- NiAs-type MoN: optB88-vdW density of states within about 0.2 eV of the Fermi level 0.489 states/eV per atom, mean Fermi velocity 6.681 10⁵ m/s